rhombohedral bismuth iron oxide (R3c, rhombohedral), at p = 20 GPa | PBE0 | net magnetic moment μ: 0.0 μB per atom [experimental value: BiFeO3 (perovskite): saturation moment per atom = 0.01 μB (in a saturating field, 5 K, weak ferromagnetism of canted antiferromagnet, epitaxial film, SQUID magnetometry)]
Fe2PtMn (I4/mmm) | PBE (remark: not the ground state) | net magnetic moment μ: 2.3 μB per atom
Fe4P (Pm-3m, cubic) | r²SCAN | net magnetic moment μ: 2.2 μB per atom
Cs2MgCoF6 (P4/mmm, tetragonal) | r²SCAN | net magnetic moment μ: 0.0 μB per atom
Mn3Ge (Pm-3m, cubic) | PBE | net magnetic moment μ: 1.3 μB per atom [experimental value: Mn3Ge (D0_22, I4/mmm): saturation moment per atom = 0.23 μB (298 K, composition Mn3.4Ge)]
CdMn2ZnTe4 (R3m, rhombohedral), uniaxially strained by +1.6% along [11-20], zero transverse strain | PBE | net magnetic moment μ: 1.2 μB per atom
Ba3PbMn4O12 (P-3m1, trigonal) | PBE (remark: not the ground state) | net magnetic moment μ: 0.6 μB per atom
IrCo (R-3m, rhombohedral) | revPBE | net magnetic moment μ: 0.0 μB per atom
Tl2OsBr6 (Fm-3m, cubic), using the K2OsBr6 cell parameters | PBEsol | net magnetic moment μ: 0.2 μB per atom
Fe2Co4InAl (R-3m, rhombohedral), biaxially strained by +1.2% in the (0001) plane | PBEsol | net magnetic moment μ: 1.3 μB per atom
ScMnSi (P-62m, hexagonal), FM | PBE | net magnetic moment μ: 0.7 μB per atom
Rb2TlVF6 (P-1, triclinic) | r²SCAN | net magnetic moment μ: 0.2 μB per atom
RuMnO4 (Pmmm, orthorhombic), biaxially strained by -1% in the (001) plane | PBEsol | net magnetic moment μ: 0.0 μB per atom
barium manganese arsenide (BaMn2As2) (I4/mmm, tetragonal), +1% biaxial strain in (001), no Poisson relaxation | PBEsol | net magnetic moment μ: 0.0 μB per atom
Fe3GaO6 (R3, rhombohedral) | r2SCAN+rVV10 | net magnetic moment μ: 0.5 μB per atom
V3Sb2Se3 (P-62m, hexagonal), +1.2% uniaxial deformation along [0001] | LDA | net magnetic moment μ: 0.4 μB per atom